α-cristobalite SiO2(101) with 4.9 single silanols per nm², reaction O-SiH(NMe2)2* → O-SiH2(NMe2)* + MeN=CH2 (β-hydride elimination; following O-H* + SiH(NMe2)3 → O-SiH(NMe2)2* + HNMe2; the grafted Si is bonded to one O of the surface), 1.63 nm² cell by transition-state theory on ωB97M-V//r2SCAN+rVV10 (remark: not checked against measurements; a lower path may exist) → log10[k(100 °C)/s⁻¹] -30.2, log10[k(200 °C)/s⁻¹] -21.2, log10[k(300 °C)/s⁻¹] -15.4, log10[k(400 °C)/s⁻¹] -11.2
otherwise clean Si(001)-2×1 under +3.0% in-plane strain, reaction SiH2Cl* → SiHCl* + H* (decomposition of an adsorbed fragment; the group's H moves to a surface Si atom that is three or more bonds from its site, and its Si atom bonds to a surface Si atom that is two bonds from its site) at the two atoms of one dimer (Si-SiH2Cl and Si-Cl), 2.51 nm² cell by transition-state theory on HSE06-D3(BJ)//r2SCAN+rVV10 (remark: r2SCAN+rVV10 missed its lab check on barriers; a bare dimer is flat rather than buckled in some state; a lower path may exist; on this stretched face a flat dimer may be lower) → log10[k(400 °C)/s⁻¹] 2.6, log10[k(600 °C)/s⁻¹] 5.0, log10[k(800 °C)/s⁻¹] 6.6, log10[k(1000 °C)/s⁻¹] 7.6
hydroxylated wurtzite ZnO(0001), OH_br density = 5.6 nm⁻² (br = bridging), reaction O-H* + O-GaMe2* → (O)2GaMe* + CH4 (later ligand exchange; following O-H* + GaMe3 → O-GaMe2* + CH4; the grafted Ga is bonded to one O and one OH of the surface), 1.08 nm² cell by transition-state theory on r2SCAN+rVV10 (remark: this method missed its lab check on barriers; may be largely strain; the polar slab has an unscreened field) → base-10 logarithm of the rate constant (s⁻¹) at 100 °C, with an intermediate as the initial state -1.1, base-10 logarithm of the rate constant (s⁻¹) at 200 °C, with an intermediate as the initial state 1.7, base-10 logarithm of the rate constant (s⁻¹) at 300 °C, with an intermediate as the initial state 3.6, base-10 logarithm of the rate constant (s⁻¹) at 400 °C, with an intermediate as the initial state 4.8
otherwise H-covered 4H-SiC(000-1), reaction C2H5* → H* + C2H4(g) (β-hydride elimination; the group's β H atom goes to the C atom that bore the alkyl) at two neighbouring top atoms (C-C2H5 and C-H), 0.98 nm² cell by transition-state theory on ωB97M-V//r2SCAN+rVV10 with a CCSD(T) cluster correction (remark: not checked against measurements; a lower path may exist) → log10[k(1100 °C)/s⁻¹] -0.6, log10[k(1350 °C)/s⁻¹] 1.8, log10[k(1600 °C)/s⁻¹] 3.6
otherwise hydrogen-covered silicon (001)-(2×1) surface, reaction SiH2CH3* + H* → SiH2* + CH4(g) (elimination from an adsorbed fragment; the group's CH3 leaves with the other site's H) at the two atoms of one dimer (Ge-SiH2CH3 and Ge-H), 2.36 nm² cell by transition-state theory on HSE06-D3(BJ)//r2SCAN+rVV10 (remark: not checked against measurements) → log10[k(400 °C)/s⁻¹] -5.8, log10[k(600 °C)/s⁻¹] -1.6, log10[k(800 °C)/s⁻¹] 1.1, log10[k(1000 °C)/s⁻¹] 3.0
Si$_{0.75}$Ge$_{0.25}$(001)-(2×1), clean surface, reaction GeH4(g) → GeH3* + H* (dissociative adsorption) at the two atoms of one dimer (bare Si and bare Si), 2.41 nm² cell by transition-state theory on rev-vdW-DF2//r2SCAN+rVV10 (remark: r2SCAN+rVV10 missed its lab check on barriers; one random arrangement of the alloy) → log k (base 10, s⁻¹) referenced to the adsorbed state, T = 800 °C 10.2, log k (base 10, s⁻¹) referenced to the adsorbed state, T = 1000 °C 10.5
amorphous Al$_2$O$_3$ surface bearing 7.2 OH groups per nm², reaction O-H* + HfCl4 → O-HfCl3* + HCl (first ligand exchange), 1.11 nm² cell by transition-state theory on RPBE//r2SCAN+rVV10 (remark: r2SCAN+rVV10 missed its lab check on barriers; one patch of a glass that a learned potential made; other bonds change too; the products lie above the transition state; the saddle may be that of another motion) → log k (base 10, s⁻¹) referenced to the adsorbed state, T = 100 °C 7.2, log k (base 10, s⁻¹) referenced to the adsorbed state, T = 200 °C 8.8, log k (base 10, s⁻¹) referenced to the adsorbed state, T = 300 °C 9.9, log k (base 10, s⁻¹) referenced to the adsorbed state, T = 400 °C 10.6
(0001) surface of β-Si$_3$N$_4$ covered by 6.0 NH$_2$ and 6.0 NH per nm², reaction N-MoCl4* + N2H4 → N-MoCl3(NHNH2)* + HCl (co-reactant's ligand exchange; following N-H* + MoCl5 → N-MoCl4* + HCl; the grafted Mo is bonded to one N of the surface; one surface proton has also moved), 1.50 nm² cell by transition-state theory on r2SCAN+rVV10 (remark: this method missed its lab check on barriers; a lower path may exist; the products lie above the transition state; the saddle may be that of another motion) → log k (base 10, s⁻¹) referenced to the adsorbed state, T = 400 °C 5.4
otherwise H-covered Ge(001)-2×1, reaction SiH3* + H* → SiH2* + H2(g) (elimination from an adsorbed fragment; the group's H leaves with the other site's H) at neighbouring atoms of two dimers in one row (Ge-SiH3 and Ge-H), 2.56 nm² cell by transition-state theory on RPBE//r2SCAN+rVV10 (remark: not checked against measurements; may be too high, as the path was followed without spin) → log10[k(300 °C)/s⁻¹] -5.9, log10[k(400 °C)/s⁻¹] -3.0, log10[k(500 °C)/s⁻¹] -0.9
H-covered diamond(001)-2×1, reaction H* + H* → H2(g) (recombinative desorption) at the two atoms of one dimer (C-H and C-H), 1.01 nm² cell by transition-state theory on RPBE//r2SCAN+rVV10 (remark: r2SCAN+rVV10 missed its lab check on barriers; a spin crossing wasn't calculated; its electronic state is in doubt; the saddle may be that of another motion) → log10[k(700 °C)/s⁻¹] -6.9, log10[k(900 °C)/s⁻¹] -3.1, log10[k(1100 °C)/s⁻¹] -0.4
α-AlF$_3$ (11$\bar{2}$0), ligand transfer F* + Si(CH3)4 → CH3* + SiF(CH3)3, which hands CH3 to a top Al atom (originally bonded to 5 F), 1.39 nm² cell by transition-state theory on HSE06-D3(BJ)//r2SCAN+rVV10 (remark: r2SCAN+rVV10 missed its lab check on barriers) → common logarithm of the elementary-step rate constant in s⁻¹ at 150 °C, referenced to the adsorbed state -1.2, common logarithm of the elementary-step rate constant in s⁻¹ at 250 °C, referenced to the adsorbed state 1.4, common logarithm of the elementary-step rate constant in s⁻¹ at 350 °C, referenced to the adsorbed state 3.2
clean tungsten (110) surface, reaction OMe* + H* → MeOH (ligand's removal by adsorbed hydrogen; following MeOH → OMe* + H*), 1.13 nm² cell by transition-state theory on r2SCAN+rVV10 (remark: not checked against measurements; the products lie above the transition state) → log10[k(100 °C)/s⁻¹] -12.5, log10[k(200 °C)/s⁻¹] -7.0, log10[k(300 °C)/s⁻¹] -3.4, log10[k(400 °C)/s⁻¹] -0.9
H-passivated Si(001)-2×1, except at the reaction site, with a single As atom in the closest non-bonded top-layer site of the same type, reaction Cl* + H* → HCl(g) (recombinative desorption) at neighbouring atoms of two dimers in one row (Si-Cl and Si-H), no H on As, 2.36 nm² cell by transition-state theory on r2SCAN+rVV10 (remark: this method missed its lab check on barriers; the products lie above the transition state) → log10[k(400 °C)/s⁻¹] -8.1, log10[k(600 °C)/s⁻¹] -3.0, log10[k(800 °C)/s⁻¹] 0.1, log10[k(1000 °C)/s⁻¹] 2.3
otherwise clean GaN(11-20), reaction H* + H* → H2(g) (recombinative desorption) at two bonded surface atoms (Ga-H and N-H), 1.14 nm² cell by transition-state theory on RPBE//r2SCAN+rVV10 (remark: r2SCAN+rVV10 missed its lab check on barriers) → log10[k(700 °C)/s⁻¹] 3.2, log10[k(900 °C)/s⁻¹] 4.9, log10[k(1100 °C)/s⁻¹] 6.1
2×1-reconstructed clean Si(001), reaction AsH3(g) → AsH2* + H* (dissociative adsorption; AsH2 goes to the Si atom and H to the P atom) at the two atoms of one dimer (bare Si and bare P), 2.36 nm² cell by transition-state theory on RPBE//r2SCAN+rVV10 (remark: r2SCAN+rVV10 missed its lab check on barriers; the adsorbed state is at another site) → log k (base 10, s⁻¹) referenced to the adsorbed state, T = 400 °C 7.0, log k (base 10, s⁻¹) referenced to the adsorbed state, T = 600 °C 8.4, log k (base 10, s⁻¹) referenced to the adsorbed state, T = 800 °C 9.3
La$_2$O$_3$ (0001) (hexagonal, hydroxylated, 10.0 OH/nm²), reaction O-H* + HfCl4 → O-HfCl3* + HCl (first ligand exchange), 1.20 nm² cell by transition-state theory on rev-vdW-DF2//r2SCAN+rVV10 (remark: r2SCAN+rVV10 missed its lab check on barriers; a higher saddle may lie on the way; a lower path may exist; other bonds change too; the saddle may be that of another motion) → log k (base 10, s⁻¹) referenced to the adsorbed state, T = 100 °C -11.6, log k (base 10, s⁻¹) referenced to the adsorbed state, T = 200 °C -6.4, log k (base 10, s⁻¹) referenced to the adsorbed state, T = 300 °C -3.1, log k (base 10, s⁻¹) referenced to the adsorbed state, T = 400 °C -0.7
amorphous InGaZnO$_4$ surface bearing 6.9 OH groups per nm², reaction O-H* + O-SiH3* → (O)2SiH2* + H2 (later ligand exchange; following O-H* + SiH3(NiPr2) → O-SiH3* + HNiPr2; the grafted Si is bonded to one O of the surface), 1.16 nm² cell by transition-state theory on r2SCAN+rVV10 (remark: this method missed its lab check on barriers; a higher saddle may lie on the way; may be largely strain; one patch of a glass that a learned potential made) → log10[k(100 °C)/s⁻¹] -2.8, log10[k(200 °C)/s⁻¹] 0.2, log10[k(300 °C)/s⁻¹] 2.1, log10[k(400 °C)/s⁻¹] 3.4
hydroxylated m-ZrO$_2$(001) with 7.5 bridging OH groups per nm², reaction O-H* + AlEt3 → O-AlEt2* + C2H6 (first ligand exchange), 1.07 nm² cell by transition-state theory on rev-vdW-DF2//r2SCAN+rVV10 (remark: r2SCAN+rVV10 missed its lab check on barriers) → log k (base 10, s⁻¹) referenced to the adsorbed state, T = 100 °C 10.7, log k (base 10, s⁻¹) referenced to the adsorbed state, T = 200 °C 11.1, log k (base 10, s⁻¹) referenced to the adsorbed state, T = 300 °C 11.3, log k (base 10, s⁻¹) referenced to the adsorbed state, T = 400 °C 11.5
Pt(111), with a quarter layer of O in fcc hollows (2×2), etch step *Pt + *OH + HF(g) → *Pt-F + H2O(g) (HF turning OH into H2O; once the site has reacted with 1 HF), 1.07 nm² cell by transition-state theory on r2SCAN+rVV10 (remark: not checked against measurements; a lower path may exist; its electronic state is in doubt; the products lie above the transition state) → common logarithm of the elementary-step rate constant in s⁻¹ at 25 °C, referenced to the adsorbed state 11.3, common logarithm of the elementary-step rate constant in s⁻¹ at 250 °C, referenced to the adsorbed state 11.9, common logarithm of the elementary-step rate constant in s⁻¹ at 600 °C, referenced to the adsorbed state 12.2
(100) HfF$_4$ surface, ligand transfer F* + Si(CH3)4 → CH3* + SiF(CH3)3, which hands CH3 to a top Hf atom (originally bonded to 6 F), 1.52 nm² cell by transition-state theory on r2SCAN+rVV10 (remark: this method missed its lab check on barriers) → common logarithm of the elementary-step rate constant in s⁻¹ at 150 °C, referenced to the adsorbed state -5.0, common logarithm of the elementary-step rate constant in s⁻¹ at 250 °C, referenced to the adsorbed state -1.8, common logarithm of the elementary-step rate constant in s⁻¹ at 350 °C, referenced to the adsorbed state 0.4